First-principles data

Within DFT-HSE06, Mg3Al3Si2TaO14 in P321 is found to have a theoretical band gap of 6.1 eV.